Computed values

## a-InGaZnO₄ (cooling rate 270 K/ps), O atom (bonded to 2 In and 1 Ga; 2.20 Å from the defect) at interstitial H (charge +1; as a hydroxyl; nearest metals Ga at 2.6 Å, Zn at 2.7 Å, In at 2.7 Å, In at 3.0 Å and In at 3.0 Å)
LAK on r2SCAN geometries results
remark: such values missed their lab check; a learned potential made the glass; includes a lasting rearrangement of the glass
oxygen-17 quadrupolar coupling C_Q: 4.31 MHz